DFT results

At the LAK on r²SCAN geometries level, an H atom (of a hydroxyl; nearest O at 0.978 and 1.84 Å; its O has Ga at 1.90 Å (which has 4 O), Ga at 2.03 Å (5 O)) at interstitial H (charge +1; as a hydroxyl; nearest metals Ga at 2.3 Å, Ga at 2.4 Å, In at 2.6 Å, Ga at 3.0 Å and Ga at 3.0 Å) in InGaZnO₄ (amorphous, quench rate = 3 K/ps) (remark: such values missed their lab check, which had only other elements; a learned potential made the glass) shows a quadrupole coupling C_Q of ²H of 0.245 MHz and a field-gradient asymmetry η of 0.05.